DFT results

1. ordered Ba0.75Sr0.25O [Pm-3m]: r2SCAN0 net magnetization 0.00 μB/atom
2. SnZr [Fm-3m]: r²SCAN net magnetization 0.00 μB/atom
3. MoN2Y [Pnma]: PBEsol net magnetization 0.00 μB/atom
4. Co5Ga6Mn [Immm]: r²SCAN net magnetization 0.00 μB/atom
5. Al3O2Sc9 [P-3m1]: r²SCAN net magnetization 0.26 μB/atom
6. Hf3O8Sn [P-1]: r2SCAN+rVV10 net magnetization 0.00 μB/atom
7. Os2U [P63/mmc]: r²SCAN net magnetization 0.57 μB/atom
8. Hg8Mg8Se32SnZn15 [P-4]: HSEsol net magnetization 0.00 μB/atom